Calculated properties

Pm-3m HoTl(100) on Fm-3m SrO(100)
functional: r2SCAN+rVV10
remark: this method failed a lab check: work of separation
separation work: 1.86 J m⁻²

P6/mmm HfB2(10-11) on F-43m GaP(110)
functional: r2SCAN+rVV10
remark: this method failed a lab check: work of separation
separation work: 1.91 J m⁻²